Calculated properties

Formula & Symmetry & Case & Functional & Remark & Result \\
\hline
Ba₂CeTcO₆ & Fm3̄m, cubic & - & r²SCAN & - & 5p orbital population per Ba atom (occupied states) 5.9; centre of gravity of the occupied Ba 5p states with respect to the top of the valence band -12.60 eV; 5d orbital population per Ce atom (occupied states) 1.5; centre of gravity of the occupied Ce 5d states with respect to the top of the valence band -4.19 eV; 4f orbital population per Ce atom (occupied states) 1.0; centre of gravity of the occupied Ce 4f states with respect to the top of the valence band -2.75 eV \\
RbTl₂InBr₄ & P2/m, monoclinic & - & r2SCAN+rVV10 & - & ΔE(VB1–VB2) 1.33 eV \\
Sr₂Ag₄InGa₃ & P4̄m2, tetragonal & - & r²SCAN & - & interband part of Im ε(ω) at a photon energy of 0.5 eV 93; interband part of Im ε(ω) at a photon energy of 0.75 eV 43; interband part of Im ε(ω) at a photon energy of 1 eV 28; interband part of Im ε(ω) at a photon energy of 1.25 eV 23; interband part of Im ε(ω) at a photon energy of 1.5 eV 23; interband part of Im ε(ω) at a photon energy of 2 eV 11 \\
Zr₅C₃As₂ & R3̄m, rhombohedral & - & r²SCAN & metallic, and in good metals electrons carry most of the heat & electronic thermal conductivity from the Wiedemann–Franz law at 300 K 21 W/mK; Pugh ratio (K/G) 1.56; longitudinal sound velocity v_L 7.03 km/s; v_t 4.14 km/s; average sound speed v_avg 4.58 km/s; Debye temperature T_D 544 K; minimum lattice thermal conductivity 1.4 W/mK \\
BaSr5Zn4 & P4/mmm & - & r²SCAN & - & 5d-projected local density of states at the Fermi level per eV per barium atom 1.43; 4d-projected local density of states at the Fermi level per eV per strontium atom 0.74; 3d-projected local density of states at the Fermi level per eV per zinc atom 0.004 \\
Pr₂Cr₃Co₁₄ & R3̄m, rhombohedral & - & r²SCAN & - & minimum Co–Co interatomic distance 2.27 Å; NN Cr–Co separation 2.42 Å; NN Pr–Co separation 3.05 Å \\
Sr₄RhCu₃ & Pmm2, orthorhombic & - & r²SCAN & - & unscreened Drude plasma energy 3.14 eV; lowest unscreened intraband plasma energy over electric-field directions 2.22 eV; lowest plasmon energy 6.53 eV; LSPR quality factor −ε′/ε″ (λ = 633 nm) 0.27; solar absorptance of an opaque sample 45 %; luminous transmittance of a 10 nm thick film 39 % \\
Y₅NbN₆ & C2/m, monoclinic & - & r²SCAN & - & bulk modulus B_0 190 GPa \\
La₅Mg₃ & P4/mmm, tetragonal & - & r²SCAN & - & enthalpy of formation -0.1 eV atom⁻¹ \\
Cs₇Ca₄(N₃)₁₅ & P1̄, triclinic & - & r2SCAN shifted to the HSE06 gap & - & optical absorption edge at 1 μm⁻¹ (direct transitions only) 5.45 eV; theoretical blueshift of the absorption onset from the bandgap 0.16 eV; optical absorption edge at 10 μm⁻¹ (direct transitions only) 5.63 eV; direct contribution to the absorption coefficient at 589 nm 0.00 per μm; limiting efficiency of a 0.5-micrometre-thick solar cell based on the direct absorption spectrum 0.0 % \\
Sc3SbP & Pmmn & 121Sb Mössbauer spectrum & r²SCAN & - & chemical isomer shift of antimony with respect to InSb 1.68 mm/s; Sb quadrupole coupling constant -3.24 mm/s; electric field gradient V_zz at Sb 7.40 ×10²¹ V/m²; asymmetry parameter of the electric field gradient at Sb 0.44 \\
Sc₆IrGa₂ & Immm, orthorhombic & - & r²SCAN & - & minimum Ga–Ga interatomic distance 2.43 Å; NN Sc–Ga separation 2.68 Å; NN Sc–Ir separation 2.70 Å \\
platinum diselenide (PtSe₂) & Pbca, orthorhombic & - & r2SCAN+rVV10 & - & mean Bader effective charge Q_B of Pt 0.01 e; mean Bader effective charge Q_B of Se -0.01 e \\
Ca₂GdBiO₆ & R3, rhombohedral & - & r²SCAN & - & NN Bi–O separation 2.10 Å; NN Gd–O separation 2.23 Å; NN Ca–O separation 2.31 Å \\
cesium strontium bromide (CsSrBr₃) & Pnma, orthorhombic & - & r2SCAN+rVV10 & - & absolute value of eQV_zz/h at the strontium nucleus 4.08 MHz; highest Sr NQR frequency 0.643 MHz \\
Mg₂TaN₃ & C2/m, monoclinic & - & r²SCAN & - & shear modulus μ 149 GPa; Young's modulus E 358 GPa; Poisson's ratio ν 0.20; density 7.23 g/cm³; bulk modulus 199 GPa; universal anisotropy index A^U 0.44 \\